Calculated properties

- hexagonal Rh3BaSi2 (#191): r²SCAN electric field gradient Vzz at Ba 23.2 ×10²¹ V/m², barium electric field gradient (EFG) asymmetry parameter 0.00, magnitude of the Ba quadrupole coupling constant 133 MHz, highest-frequency Ba NQR line 66.3 MHz, electric field gradient Vzz at Rh 2.43 ×10²¹ V/m², rhodium electric field gradient (EFG) asymmetry parameter 0.20
- orthorhombic Sn4Pd2CeSr (#38): r²SCAN electric field gradient Vzz at Sr 2.69 ×10²¹ V/m², strontium electric field gradient (EFG) asymmetry parameter 0.45, magnitude of the Sr quadrupole coupling constant 19.9 MHz, highest-frequency Sr NQR line 3.26 MHz